First-principles data

antiferrodistortive strontium titanate, Pd replacing Ti, charge -1, spin 1/2, about C1 symmetry, nucleus: Sr with 12 O at 2.56 to 2.90 Å, 3.39 Å from the atom with the most spin by PBEsol on HSE06 geometries (remark: some of the distortion may be the host's own; the isotropic part lacks core polarization) -> isotropic ⁸⁷Sr hyperfine coupling a 0.56 MHz, axial ⁸⁷Sr hyperfine coupling b (A∥ = a + 2b) -0.04 MHz
HfO2 (Pca21), Sr on Hf's site next to Ta on Hf's site, charge -2, spin 1/2, about C1 symmetry, nucleus: Sr with 8 O at 2.27 to 3.05 Å, part of the defect, 3.7 Å from the atom with the most spin by HSE06 (remark: the electron may be partly the host's own; the isotropic part lacks core polarization) -> isotropic ⁸⁷Sr hyperfine coupling a -0.09 MHz, axial ⁸⁷Sr hyperfine coupling b (A∥ = a + 2b) -0.09 MHz